First-principles data

| crystal | space group | functional | K<sub>0</sub> [GPa] |
|---|---|---|---|
| monoclinic KLaTi<sub>3</sub>Bi<sub>3</sub>Sb<sub>2</sub> | C2/m | r²SCAN+rVV10 | 44 |